Computed values

Compound; Symmetry; Theory; Remark; Formation energy [eV per atom]
Hf3Si4C7; R3m; DFT-r2SCAN; -; -0.2
SrCu₃O₄; Cmmm; r²SCAN+D3(BJ)-ATM; -; -1.3
Ga₆N₄PAs; P3m1; DFT-r2SCAN; -; -0.3
YSc₂InN; P4/mmm; DFT-HSE06; doubtful: it includes the strain energy of another functional's geometry; -1.2
Hf₂Nb₂CN₃; P4mm; OFR2; doubtful: it includes the strain energy of another functional's geometry; -1.5
Sr₂ThAg₂S₅; C2/m; DFT-HSE06; -; -1.6
KPbIrH₆; P3m1; DFT (LDA); doubtful: it includes the strain energy of another functional's geometry; -0.3
LiAg₃Sr₄As₄; I4̄2m; DFT (LDA); -; -0.9
ScInS2; P63/mmc; MACE-MPA-0 (machine-learned potential); -; -1.3
Ca₃TaN₃; Cmcm; DFT-r2SCAN; -; -1.3
Hf4Nb4ZnIn; Cmmm; DFT-PBEsol; -; -0.1
V₃Co₂Ir; C2/m; PET-OMat-S (machine-learned potential); -; -0.3
MgLaCuGa₂; I4̄m2; LAK; doubtful: it includes the strain energy of another functional's geometry; -0.5
Y4Se3OF4; I4mm; DFT-r2SCAN; -; -3.3
CaMg₂Ga₂; I4/mmm; DFT (LDA); -; -0.4
PbWF6; P312; r²SCAN+SOC; -; -2.4